r2SCAN meta-GGA gives an O atom (bonded to 1 In and 2 Ga; 3.49 Å from the defect) at an O vacancy holding one H (charge -1; as H on metal; the missing O was bonded to 1 In and 2 Ga; nearest metals Ga at 1.6 Å, In at 1.7 Å, Ga at 2.2 Å, Ga at 3.3 Å and In at 3.4 Å) in a-In-Ga-O (cation ratio In:Ga = 1:5) (remark: such values missed their lab check; a learned potential made the glass; metals trap two of the electrons, and in HSE06 such forms are almost never as stable as charge +1; includes a lasting rearrangement of the glass) a nuclear quadrupole coupling constant C_Q of ¹⁷O of -5.00 MHz and a η (EFG) of 0.88.

HSE06 on r2SCAN geometries gives an O atom (bonded to 2 In and 1 Ga; 2.55 Å from the defect) at an O vacancy (charge 0; the missing O was bonded to 2 In and 2 Ga; nearest metals In at 1.7 Å, Ga at 1.7 Å, In at 2.1 Å, Ga at 2.9 Å and Ga at 3.6 Å) in a-In-Ga-O (cation ratio In:Ga = 2:1) (remark: such values missed their lab check; a learned potential made the glass; includes a lasting rearrangement of the glass) a nuclear quadrupole coupling constant C_Q of ¹⁷O of 5.62 MHz.

HSE06 on r2SCAN geometries predicts that an O atom (bonded to 1 In and 3 Zn; 3.66 Å from the defect) at an O vacancy (charge +2; the missing O was bonded to 3 In and 1 Zn; nearest metals In at 2.1 Å, In at 2.4 Å, In at 2.7 Å, Zn at 2.8 Å and Zn at 3.4 Å) in amorphous In-Ga-Zn oxide (In:Ga:Zn = 2:1:3) (remark: such values missed their lab check; a learned potential made the glass; includes a lasting rearrangement of the glass; the sign means little, as η is near 1) has a nuclear quadrupole coupling constant C_Q of ¹⁷O of 2.54 MHz.

r2SCAN meta-GGA gives an O atom (bonded to 3 Ga at 1.85 to 1.97 Å) in amorphous Ga-Zn oxide (Ga:Zn = 5:1) (defect-free, quenched sample 4) (remark: such values missed their lab check; a learned potential made the glass) a nuclear quadrupole coupling constant C_Q of ¹⁷O of 3.44 MHz and a η (EFG) of 0.61.

HSE06 on r2SCAN geometries gives an O atom (bonded to 4 In; 3.27 Å from the defect) at interstitial H (charge +1; as a hydroxyl; nearest metals Ga at 2.4 Å, In at 2.5 Å, In at 2.8 Å, In at 2.9 Å and In at 3.0 Å) in a-In–Ga–Zn–O with cation ratio In:Ga:Zn = 3:2:1 (remark: such values missed their lab check; a learned potential made the glass) a nuclear quadrupole coupling constant C_Q of ¹⁷O of 3.09 MHz.

LAK on r2SCAN geometries gives an O atom (bonded to 3 Ga; 3.26 Å from the defect) at interstitial H (charge -1; as H on metal; nearest metals Zn at 1.6 Å, Ga at 1.9 Å, Ga at 3.0 Å, Ga at 3.1 Å and Ga at 3.2 Å) in a-In–Ga–Zn–O with cation ratio In:Ga:Zn = 1:2:1 (remark: such values missed their lab check; a learned potential made the glass; usually not the lowest form at this charge) a nuclear quadrupole coupling constant C_Q of ¹⁷O of 4.68 MHz.

r2SCAN meta-GGA gives an O atom (bonded to 1 In and 2 Ga; 2.86 Å from the defect) at interstitial H (charge -1; as H on metal; nearest metals Ga at 1.6 Å, Ga at 2.2 Å, Ga at 2.6 Å, In at 2.8 Å and Ga at 3.1 Å) in amorphous In-Ga oxide (In:Ga = 1:2) (remark: such values missed their lab check; a learned potential made the glass; usually not the lowest form at this charge) a nuclear quadrupole coupling constant C_Q of ¹⁷O of 4.21 MHz and a η (EFG) of 0.36.